Ge(110) with top-site H termination (one H per top Ge atom) and 4.4 Cl per nm² substituted for H (A = 1.36 nm² per surface cell) was studied in rev-vdW-DF2//r²SCAN+rVV10 (remark: r2SCAN+rVV10 missed its lab check on level shifts), where its shift of the vacuum level from the unmodified surface (against the potential deep in the slab) equals 1.11 eV.
Within rev-vdW-DF2//r²SCAN+rVV10, AlN(0001), with NH2 on three in four of the top Al atoms and NH3 on the rest, after adsorbing 2.0 HF per nm² (1.00 nm² cell) (remark: the polar slab has an unscreened field) is found to have a shift of the vacuum level from the unmodified surface (against the potential deep in the slab) of -0.01 eV.
Within RPBE//r²SCAN+rVV10, a reconstructed alpha-cristobalite SiO2(101) slab with NH2, 4.9 NH2 per nm² swapped for F (A = 1.63 nm² per surface cell) (remark: a rebuilt layer, which a real surface needn't reach; the surface is metastable, as it has a lower form) is found to have a shift of the vacuum level from the unmodified surface (against the potential deep in the slab) of 2.00 eV.
Within r²SCAN+rVV10, I-adsorbed Si(100) (θ = 13.5 I/nm², clean starting surface: p(2×2), buckled dimers) (A = 1.18 nm² per surface cell) (remark: a rebuilt layer, which a real surface needn't reach; this method missed its lab check on level shifts) is found to have a shift of the vacuum level from the unmodified surface (against the potential deep in the slab) of 0.59 eV.
O-covered InP(110) at a coverage of 8.2 O atoms/nm², starting from the clean surface (A = 1.47 nm² per surface cell) was studied in RPBE//r²SCAN+rVV10 (remark: a rebuilt layer, which a real surface needn't reach; r2SCAN+rVV10 missed its lab check on level shifts), where its shift of the vacuum level from the unmodified surface (against the potential deep in the slab) equals 0.10 eV.
Within r²SCAN+rVV10, β-Si3N4(0001) bearing 6.0 NH2 and 6.0 NH per nm², following the adsorption of 1.3 HF per nm² (A = 1.50 nm² per surface cell) is found to have a shift of the vacuum level from the unmodified surface (against the potential deep in the slab) of 0.08 eV.